DFT results

DFT-r2SCAN predicts that Cs2HgB9Se9 (space group No. 2) has a calculated direct gap E_g^dir of 2.31 eV and a calculated band gap including spin-orbit coupling of 2.29 eV.

DFT-HSE06 predicts that RaCo(SO4)2 (space group No. 2) has a calculated direct gap E_g^dir of 4.98 eV and a calculated band gap including spin-orbit coupling of 4.96 eV.